DFT results

Q: What does LC-ωPBE-D3(BJ)/SMD//B3LYP-D4 with no outer waters give for the aqueous conversion of [Hf(C6H6O7)(H2O)5]²⁺ (dodecahedral, singlet, ligand bound by 1 alcohol OH and 2 carboxyl O, protonated at carboxyl O and coordinated alcohol O) to [Hf(C6H6O7)(H2O)5]²⁺ (square antiprismatic, singlet, ligand bound by 1 alcohol O and 2 carboxyl O, protonated at carboxyl O ×2) (ligand, in any protonation state: citrate) (remark: not checked against measurements)?
A: The ΔG° at 25 °C is -0.1 kJ mol⁻¹.

Q: What does r²SCAN-D4/SMD//B3LYP-D4 with no outer waters give for the aqueous conversion of [Ce(C4H4O6)(H2O)6]⁺ (dodecahedral, doublet, ligand bound by 2 carboxyl O, protonated at alcohol O ×2) to [Ce(C4H4O6)(H2O)5]⁺ (dodecahedral, doublet, ligand bound by 1 alcohol OH and 2 carboxyl O, protonated at alcohol O and coordinated alcohol O) (balanced by liquid water; ligand, in any protonation state: L-tartrate) (remark: not checked against measurements; Ce's f orbital was held fixed, which can move it by several kJ/mol)?
A: The ΔG° at 25 °C is 6.3 kJ mol⁻¹.